Computed values

surface-hydroxylated m-HfO$_2$(001) (7.6 OH_br/nm²), surface O atom (bonded to 2 Hf, and to B of the adsorbate; 0.2 Å below the adsorbate-free surface's top heavy atom) beside reacted B2H6 (rearranged), coverage 0.95 per nm² | r2SCAN on r2SCAN+rVV10 geometries (remark: other products may be lower) | ground-state QTAIM charge of O: -1.43 e | Bader charge on O in the core-hole state, including the charge of the hole: -0.86 e
hexagonal lanthanum oxide (space group P$\bar{3}$m1, no. 164), ($\mathrm{Al_{La}}$–$\mathrm{Zr_{La}}$) defect complex, charge -1 | r2SCAN | O Bader charge (one atom, 1.3 Å from the defect center): -1.51 e | O Bader charge (one atom, 1.4 Å from the defect center): -1.53 e | 2-atom average of the O net atomic charge (Bader) at 2.7 Å from the defect center: -1.38 e | 2-atom average of the O net atomic charge (Bader) at 2.9 Å from the defect center: -1.53 e | 2-atom average of the La net atomic charge (Bader) at 3.3 Å from the defect center: 2.00 e | 2-atom average of the La net atomic charge (Bader) at 3.4 Å from the defect center: 2.09 e